First-principles data

- Cr$_{2}$Fe$_{6}$MoSi$_{3}$ (Immm): r2SCAN (remark: doubtful: the cell and its end members may not have kept one structure) CrFe$_{2}$Si–MoFe$_{2}$Si mixing energy (Fm-3m endmembers as reference) 12.38 meV atom⁻¹